DFT results

* alpha-quartz SiO2 in P3221, C on O's site next to P on Si's site, charge +1, spin 1, about C1 symmetry, nucleus: O with 2 Si at 1.61 to 1.62 Å, 2.7 Å from the atom with the most spin: PBEsol on HSE06 geometries isotropic hyperfine interaction with the oxygen-17 nucleus -10.3 MHz, ¹⁷O anisotropic HFCC A_aniso (A∥ = A_iso + 2A_aniso) -2.93 MHz, ¹⁷O NQCC -4.77 MHz, spin density integrated over the atom's Voronoi cell 0.044 electrons
* alpha-alumina in #167, Mg_Al defect, charge 0, spin 1/2, about C1 symmetry, nucleus: O with 3 Al at 1.87 to 2.05 Å and 1 Mg at 2.34 Å, with the most spin: DD-PBE0 on HSE06 geometries isotropic hyperfine interaction with the oxygen-17 nucleus -56.5 MHz, ¹⁷O anisotropic HFCC A_aniso (A∥ = A_iso + 2A_aniso) -117 MHz, ¹⁷O NQCC -13.0 MHz, spin density integrated over the atom's Voronoi cell 0.755 electrons
* monoclinic HfO2 in P21/c, interstitial O next to interstitial O, charge +1, spin 1/2, about C1 symmetry, nucleus: O with 3 Hf at 2.05 to 2.11 Å and 1 O at 2.25 Å, 2.25 Å from the atom with the most spin: r²SCAN on HSE06 geometries (remark: in a test radical the isotropic part was over 25% off the all-electron value) isotropic hyperfine interaction with the oxygen-17 nucleus -29.5 MHz, ¹⁷O anisotropic HFCC A_aniso (A∥ = A_iso + 2A_aniso) -21.1 MHz
* c-indium oxide, Si_In–O_i pair, charge 0, spin 1/2, on the In site with 6 O at a mean 2.19 Å, about C1 symmetry, nucleus: O with 4 In at 2.14 to 2.28 Å, 2.6 Å from the atom with the most spin: DD-PBE0 on HSE06 geometries (remark: this charge is never the stable one) isotropic hyperfine interaction with the oxygen-17 nucleus -8.40 MHz, ¹⁷O anisotropic HFCC A_aniso (A∥ = A_iso + 2A_aniso) -5.24 MHz, ¹⁷O NQCC 2.06 MHz, spin density integrated over the atom's Voronoi cell 0.027 electrons
* β-gallium oxide in #12, Fe_Ga defect, charge 0, spin 5/2, on the Ga site with 6 O at a mean 2.00 Å, about Cs symmetry, nucleus: O with 3 Ga at 1.86 to 2.07 Å and 1 Fe at 2.05 Å, 2.05 Å from the atom with the most spin: r²SCAN on HSE06 geometries (remark: in a test radical the isotropic part was over 25% off the all-electron value) isotropic hyperfine interaction with the oxygen-17 nucleus -11.4 MHz, ¹⁷O anisotropic HFCC A_aniso (A∥ = A_iso + 2A_aniso) -3.07 MHz
* sinoite (disilicon dinitride oxide), C_N–V_N pair, charge +3, spin 1/2, about C1 symmetry, nucleus: O with 2 Si at 1.61 to 1.64 Å, 2.76 Å from the atom with the most spin: r²SCAN on HSE06 geometries (remark: in a test radical the isotropic part was over 25% off the all-electron value) isotropic hyperfine interaction with the oxygen-17 nucleus -18.9 MHz, ¹⁷O anisotropic HFCC A_aniso (A∥ = A_iso + 2A_aniso) -4.05 MHz
* monoclinic IGZO in #10, Cr_Ga defect, Ga and Zn ordered in rows, charge +2, spin 1/2, about Cs symmetry, nucleus: O with 1 Cr at 1.80 Å and 3 In at 2.26 to 2.40 Å, 1.8 Å from the atom with the most spin: PBEsol on HSE06 geometries isotropic hyperfine interaction with the oxygen-17 nucleus 0.89 MHz, ¹⁷O anisotropic HFCC A_aniso (A∥ = A_iso + 2A_aniso) -7.83 MHz, ¹⁷O NQCC -2.37 MHz, spin density integrated over the atom's Voronoi cell 0.031 electrons
* monoclinic ZrO2 in P21/c, Cu on Zr's site, charge +2, spin 3/2, about C1 symmetry, nucleus: O with 3 Zr at 2.09 to 2.16 Å, 3.93 Å from the atom with the most spin: PBEsol on HSE06 geometries (remark: a lower, rearranged state exists; the ground state is unsure) isotropic hyperfine interaction with the oxygen-17 nucleus -1.39 MHz, ¹⁷O anisotropic HFCC A_aniso (A∥ = A_iso + 2A_aniso) -4.54 MHz, spin density integrated over the atom's Voronoi cell 0.094 electrons
* alpha-quartz GeO2 in P3121, N on O's site, charge +1, spin 1, about C1 symmetry, nucleus: O with 2 Ge at 1.72 to 1.76 Å, 2.85 Å from the atom with the most spin: HSE06 (remark: a lower, rearranged state exists) isotropic hyperfine interaction with the oxygen-17 nucleus -1.85 MHz, ¹⁷O anisotropic HFCC A_aniso (A∥ = A_iso + 2A_aniso) -1.83 MHz, ¹⁷O NQCC -7.58 MHz, ηQ 0.53, spin density integrated over the atom's Voronoi cell 0.017 electrons, integrated s spin density inside the atomic PAW sphere 0.001 electrons
* monoclinic HZO in #7, N_O–V_O pair, polar orthorhombic phase, Hf and Zr in alternate (001) planes, charge 0, spin 1/2, on the O site with 1 Hf and 2 Zr at a mean 2.11 Å and the O site with 2 Hf and 2 Zr at a mean 2.19 Å, about C1 symmetry, nucleus: O with 2 Zr at 2.06 to 2.13 Å and 1 Hf at 2.14 Å, 2.13 Å from the atom with the most spin: HSE06 isotropic hyperfine interaction with the oxygen-17 nucleus -7.83 MHz, ¹⁷O anisotropic HFCC A_aniso (A∥ = A_iso + 2A_aniso) -3.05 MHz, ¹⁷O NQCC 1.08 MHz, ηQ 0.71, spin density integrated over the atom's Voronoi cell 0.045 electrons, integrated s spin density inside the atomic PAW sphere 0.001 electrons
* hafnon (hafnium silicate), Al_Si defect, charge +1, spin 1, about C2 symmetry, nucleus: O with 1 Al at 1.79 Å and 2 Hf at 2.19 to 2.36 Å, with the most spin, mean of 2 alike: HSE06 (remark: a lower, rearranged state exists) isotropic hyperfine interaction with the oxygen-17 nucleus -23.7 MHz, ¹⁷O anisotropic HFCC A_aniso (A∥ = A_iso + 2A_aniso) -61.8 MHz, ¹⁷O NQCC -14.2 MHz, ηQ 0.19, spin density integrated over the atom's Voronoi cell 0.839 electrons, integrated s spin density inside the atomic PAW sphere 0.012 electrons
* 4H-silicon carbide, V_Si–O_i pair, 4H polytype, charge -1, spin 1/2, on the hexagonal site of Si, about Cs symmetry, nucleus: O with 2 C at 1.51 Å, part of the defect, 2.38 Å from the atom with the most spin: PBEsol on HSE06 geometries isotropic hyperfine interaction with the oxygen-17 nucleus -73.9 MHz, ¹⁷O anisotropic HFCC A_aniso (A∥ = A_iso + 2A_aniso) -5.90 MHz, ¹⁷O NQCC -11.9 MHz, spin density integrated over the atom's Voronoi cell 0.051 electrons